Simulation summary

Fe3TiO6 [R3] by r²SCAN → density 5.10 g/cm³, energy above competing phases 31 meV/atom, cohesive energy 5.69 eV/atom
cubic ThB6 [Pm-3m], spin-restricted by r²SCAN → shear modulus 127 GPa, Young's modulus 315 GPa
orthorhombic SrSiH2 [Pnma] by HSE06 → theoretical band gap 0.1 eV
ZrTa3N2 [Pc] by r²SCAN → volume 14 Å³ per atom
triclinic BaGa2GeS6 [P1] by r²SCAN → net moment 0.0 μB per atom
monazite-type CaSO4 [P2_1/c] by r²SCAN → density 3.17 g/cm³, energy above competing phases 14 meV/atom, cohesive energy 5.11 eV/atom [observed: CaSO4 (Cmcm): density = 2.96 g/cm³ (anhydrous), cohesive energy = 2887.8 kJ/mol, or 4.9883 eV per atom (298 K, standard enthalpy of atomisation)]
monoclinic K6O2(O2) [C2/m] by HSE06 → theoretical least direct gap 3.54 eV
KNa2Au3As2 [R-3m] by HSE06, on r2SCAN's cells → HSE06 gap's slope with pressure -139.8 meV per GPa
Li2FeSiO4 [P21] by r2SCAN+U → largest atomic moment 3.30 μB, magnetisation 0.00 T, lead of parallel spins over the best other order -10 meV per magnetic atom
hexagonal Na4Sr2SnAs4 [P6_3cm] by r2SCAN+rVV10 → density 3.70 g/cm³, energy above competing phases 3 meV/atom, cohesive energy 3.01 eV/atom
monoclinic LiAgO2 [C2/m] by r²SCAN → volume 11 Å³ per atom
trigonal LaGa2H [P3m1], element: H by r²SCAN → energy above rivals once emptied of H -73 meV per atom
tetragonal V(P2)(SO4) [P4/n] by r2SCAN+U → density 2.37 g/cm³
KTcO(PO4) [C2/c] by r²SCAN → net moment 0.0 μB per atom
Tl2NiMnBr6 [P21/c] by r2SCAN+U+rVV10 → theoretical band gap 1.7 eV
cubic (NH4)2ReI6 [Fm-3m] by r2SCAN+rVV10 → theoretical band gap 1.2 eV